DFT results

crystal & space group & case & functional & lowest of the three local vibrational mode energies of Br (host atoms fixed) [meV] & energy quantum of the second-highest of the three localised bromine vibrations with the host held fixed [meV] & highest vibrational mode energy ħω of Br (host atoms fixed) [meV] \\
\hline
orthorhombic TiSi & Pnma & Br interstitial (Br_i), another low site, Br takes a site of Si and pushes that atom out, Br next to 5 Ti and 2 Si, host Si displaced off the lattice sites, 0.59 Å from the nearest ideal Si site & r2SCAN & 23 & 25 & 29 \\
trigonal Ni2Al3 & P-3m1 & migration of the Br interstitial, at rest Br takes a site of Ni and pushes that atom out, at the highest saddle for diffusion in three dimensions, Br next to 5 Ni and 4 Al, host Al/Ni displaced off the lattice sites & r2SCAN & 14 & 19 & 22 \\